r2SCAN+rVV10 gives P6_3/mmc Zr (10-10)/Pmmn Cu3Al (100), lattice match 3 a work of separation of 3.50 J/m², a shortest distance across of 2.57 Å and a contact potential of -1.04 eV.
r2SCAN+rVV10 with HSE06 band edges predicts that the R-3 CaSnO3 (0001)/R-3c LaAlO3 (10-11) interface, lattice match 2 has a valence offset (film less substrate) of -0.130 eV and a conduction offset (film less substrate) of -0.570 eV.
r2SCAN+rVV10 predicts that I4/mmm TiGa3(112) on F-43m BeS(110) (remark: this method failed a lab check: work of separation) has a work of separation of 0.793 J/m².
r2SCAN+rVV10 with HSE06 band edges gives W(110) on Hf-ended SrHfO3(010) (orthorhombic perovskite structure) an electron barrier of 2.11 eV.
r2SCAN+rVV10 with HSE06 band edges gives the P2_13 RuSi (100)/Fm-3m NaH (100) interface a valence offset (film less substrate) of 2.19 eV and a conduction offset (film less substrate) of -2.01 eV.
DFT (r2SCAN) gives a (110) slab of Ta2VO6 (P4_2/mnm, #136) a work function of 4.25 eV.
r2SCAN+rVV10 gives P6/mmm ZrB2 (11-20)/Fd-3m Gd2Sn2O7 (110) a shortest distance across of 2.05 Å and an interface dipole of 0.215 eV.
r2SCAN+rVV10 predicts that Pa-3 SrN2O6(110) on R-3m SnSb2Te4(0001) has a work of separation of 0.182 J/m², a shortest distance across of 3.19 Å and an interface dipole of 0.367 eV.
r2SCAN+rVV10 gives Pm-3m CsPbF3 (110)/P3_221 SiO2 (10-11), lattice match 2 a shortest distance across of 1.60 Å.
r2SCAN+rVV10 with HSE06 band edges gives the P2/c MgWO4 (110)/Cmc2_1 BaZnF4 (010) interface, lattice match 2 a valence offset (film less substrate) of 1.49 eV and a conduction offset (film less substrate) of -0.859 eV.
DFT (r2SCAN) gives TiNb2C2 (C2/c, #15) an energy of formation of -0.70 eV per atom.
r2SCAN+rVV10 with HSE06 band edges predicts that the R-3m RbLaSe2 (0001)/F-43m GaAs (111)A interface, lattice match 3 has a valence offset (film less substrate) of 0.640 eV and a conduction offset (film less substrate) of 2.20 eV.
r2SCAN+rVV10 gives Pmn21 Cu2HgSiSe4(010) on Pmn21 Cu3PSe4(010) a work of separation of 0.711 J/m², a shortest distance across of 2.37 Å and an interface dipole of -0.0961 eV.
DFT (r2SCAN) predicts that Mg2CdSe3 (Cc, #9) has a volume of 27.1 Å³ per atom.
r2SCAN+rVV10 gives germanium tetrafluoride (I-43m, #217) a calculated least direct gap of 6.51 eV.
DFT (r2SCAN) gives the MoSc–amorphous ZrO2 interface (remark: a learned potential made the glass; this method failed a lab check: effective work function on HfO₂) an effective work function of 3.61 eV.